At the r2SCAN+rVV10 level, the reaction Ru(tmm)(CO)3 → C7H5O3Ru* + H* (by C-H scission; Ru(tmm)(CO)3 = tricarbonyl(trimethylenemethane)ruthenium) at a full inhibitor layer of butanoic acid (bound by nPrCOOH → C4H7O2* + ½ H2; 6.3 per nm²), less one molecule per cell, on bare Ru(0001) slab (lateral cell area: 1.57 nm²) (remark: the inhibitors move aside, over an unknown barrier) shows a C–H distance between the reacting atoms in the transition state of 1.92 Å, a H–Ru distance between the reacting atoms in the transition state of 1.60 Å and a C–Ru distance between the reacting atoms in the transition state of 2.08 Å.